hydroxylated wurtzite ZnO(0001) (5.6 bridging OH/nm²), Zn atom (in C2H5O3Zn; bonded to O, and to 2 O of the surface) of the adsorbed product of the step O-ZnEt* + O3 → O-Zn(OOOEt)* (earlier: ZnEt2 binds at O-H and loses Et as C2H6), surface coverage 0.92 nm⁻² by HSE06 ΔSCF on r2SCAN+rVV10 geometries (remark: its lab check passed, but had no case like this; the slab has an unscreened polarization field; the slab's own field lowers the top's lines by roughly 0.2 eV against the substrate's; its calibration, in a metal, may not carry over; the product may have lower forms) -> E<sub>B</sub>(Zn 2p3/2) (adsorbate-free surface E<sub>vac</sub> = 0, calibrated to one experimental line) 1025.10 eV
clean a-InGaZnO<sub>4</sub> slab, surface Zn atom (bonded to 3 O, and to Cl of the adsorbate; 1.6 Å below the adsorbate-free surface's top heavy atom) beside intact adsorbed ZnCl2, surface coverage 0.86 nm⁻² by HSE06 ΔSCF on r2SCAN+rVV10 geometries (remark: its lab check passed, but had no case like this; one small patch, and a learned potential made the glass; its calibration, in a metal, may not carry over) -> E<sub>B</sub>(Zn 2p3/2) (adsorbate-free surface E<sub>vac</sub> = 0, calibrated to one experimental line) 1027.96 eV